Simulation summary

r2SCAN+D4 run on HgBrCl (space group Pnma, orthorhombic) finished: crystallographic density Dx = 5.86 g/cm^3, energy above the convex hull of competing phases = 9 meV per atom [expt.: HgBrCl (phase not stated): density 5.72 g/cm³]